| Crystal | Symmetry | Theory | Remark | Second-order elastic constant C44 [GPa] | Poisson's ratio (Hill) | Speed of sound (longitudinal, polycrystalline) [km s⁻¹] | Shear sound speed (polycrystalline) [km s⁻¹] | Debye temperature (elastic) [K] |
|---|---|---|---|---|---|---|---|---|
| Ni4Ru3Co | P4/mmm, No. 123 | MACE-MPA-0 (machine-learned potential) | - | 154.7 | 0.300 | 6.240 | 3.334 | 482.0 |
| Mn3AsTe4 | I-42m, No. 121 | PET-OMat-S (machine-learned potential) | not the ground state | 9.94 | 0.364 | 3.122 | 1.444 | 152.4 |